Task: estimate the r2SCAN+rVV10 result for N-site S (S_N) (site 5 of 6) in Hf3Zr2TaN6 (P3m1, No. 156) (1 in 24).
Answer: density of states within about 0.4 eV of the Fermi level 0.267 states/eV per atom

Q: What does HSE06 give for neutral antisite Ni on the Ru sublattice (Ni_Ru) (site 2 of 3) in Nb2Ru3Ni3Al4 (P1, No. 1) (36-atom cell)?
A: The density of states within about 0.4 eV of the Fermi level is 0.365 states/eV per atom.

Q: What does HISS give for Mn substituting for Ta in HfTaNb6 (Amm2) (25% Mn)?
A: The density of states within about 0.4 eV of the Fermi level is 0.903 states/eV per atom.

Q: What does HSE06 give for Ag-site Cu (Cu_Ag) in CaAg2In5 (Immm, No. 71) (1 in 6)?
A: The density of states within about 0.4 eV of the Fermi level is 0.271 states/eV per atom.

Task: estimate the BEEF-vdW result for Ca2Ir4ZnGe3 (C222, No. 21).
Answer: density of states within about 0.4 eV of the Fermi level 0.375 states/eV per atom

Q: What does r2SCAN+SOC give for Nb9Pd26Au (I4/mmm, No. 139)?
A: The density of states within about 0.4 eV of the Fermi level is 0.482 states/eV per atom.

Task: estimate the optB88-vdW result for Sb-site Sn (Sn_Sb) (4-fold site) in Sr2Ir4InSb3 (C222, No. 21) (1 in 9).
Answer: density of states within about 0.4 eV of the Fermi level 0.591 states/eV per atom

Q: What does r2SCAN+D3(BJ) give for Se-site Sb (Sb_Se) (next to 1 Sn and 2 Ta) in VSn2TaSe8 (P2/m, No. 10) (1 in 16)?
A: The density of states within about 0.4 eV of the Fermi level is 0.333 states/eV per atom and the largest spin moment on one atom is 1.791 μB.

Q: What does HISS give for a neutral Y vacancy (3-fold site) in Y5Ga2Sn (Fmmm) (32-atom cell)?
A: The density of states within about 0.4 eV of the Fermi level is 0.549 states/eV per atom.

Q: What does PBEsol give for Ga-site Al (Al_Ga) (site 3 of 3) in Sr2Ga3 (C2/c, No. 15) (1 in 18)?
A: The density of states within about 0.4 eV of the Fermi level is 0.619 states/eV per atom.

Task: estimate the r2SCAN+rVV10 result for Ni3AuInBi (P3m1, No. 156).
Answer: density of states within about 0.4 eV of the Fermi level 0.529 states/eV per atom

Q: What does SOGGA give for V6Fe7 (R-3m, No. 166) (remark: doubtful)?
A: The density of states within about 0.4 eV of the Fermi level is 1.342 states/eV per atom, the spin polarisation near the Fermi level is -3.93 % and the largest spin moment on one atom is 1.375 μB.

Task: estimate the r2SCAN result for Mg-site Mn (Mn_Mg) (14-fold site) in Mg4Au5Cu (P4/mmm, No. 123) (12.5% Mn).
Answer: density of states within about 0.4 eV of the Fermi level 0.275 states/eV per atom, spin polarisation near the Fermi level -7.67 %, net spin moment of the cell 4.361 μB and largest spin moment on one atom 4.301 μB

Q: What does HSE06 give for Zr-site Sc (Sc_Zr) (site 1 of 2) in ZrCuGa (P-6m2, No. 187) (1 in 12)?
A: The density of states within about 0.4 eV of the Fermi level is 0.327 states/eV per atom.

Q: What does r2SCAN give for CoNi2Cu (P4/mmm)?
A: The density of states within about 0.4 eV of the Fermi level is 0.806 states/eV per atom, the spin polarisation near the Fermi level is -63.79 % and the largest spin moment on one atom is 2.006 μB.

Q: What does HSE06 give for a neutral Ge monovacancy (V_Ge) (site 3 of 3) in La2Rh3ZnGe4 (P-4m2, No. 115) (30-atom cell)?
A: The density of states within about 0.4 eV of the Fermi level is 0.466 states/eV per atom.

Task: estimate the PBEsol result for Al-site Ge (Ge_Al) (next to 1 N) in Ga2Al3N3P2 (R3m, No. 160) (1 in 12).
Answer: density of states within about 0.4 eV of the Fermi level 0.118 states/eV per atom

Task: estimate the BLYP result for Ca2Pd3Zn (R-3m).
Answer: density of states within about 0.4 eV of the Fermi level 0.347 states/eV per atom

Q: What does r2SCAN give for AgCu2Cl4 (P-42m, No. 111)?
A: The density of states within about 0.4 eV of the Fermi level is 0.638 states/eV per atom, the spin polarisation near the Fermi level is -61.26 % and the largest spin moment on one atom is 0.339 μB.

Q: What does HSEsol give for TaRhP (Pnma, No. 62)?
A: The density of states within about 0.4 eV of the Fermi level is 0.406 states/eV per atom.

Q: What does PBEsol give for neutral antisite Zn on the Rh sublattice (Zn_Rh) (site 1 of 2) in Rh3Zn (I4/mmm, No. 139) (32-atom cell)?
A: The density of states within about 0.4 eV of the Fermi level is 0.906 states/eV per atom.

Q: What does PBEsol give for a neutral Te monovacancy (V_Te) in Pd7Te (Fm-3m, No. 225) (32-atom cell)?
A: The density of states within about 0.4 eV of the Fermi level is 1.282 states/eV per atom.

Task: estimate the r2SCAN result for Ti-site Mn (Mn_Ti) (site 1 of 2) in Zr2Ti4NbN7 (Immm, No. 71) (25% Mn).
Answer: density of states within about 0.4 eV of the Fermi level 0.374 states/eV per atom, spin polarisation near the Fermi level 1.73 %, net spin moment of the cell 4.209 μB and largest spin moment on one atom 3.964 μB

Task: estimate the LDA result for a neutral Pd monovacancy (V_Pd) (site 2 of 2) in YPd4Zn8 (C2/m, No. 12) (26-atom cell).
Answer: density of states within about 0.4 eV of the Fermi level 0.473 states/eV per atom